DFT results

[r2SCAN] NiTa₂B₂ [Immm]: average QTAIM atomic volume of Ta = 12.5 Å^3, average QTAIM atomic volume of Ni = 11.2 Å^3, average QTAIM atomic volume of B = 9.4 Å^3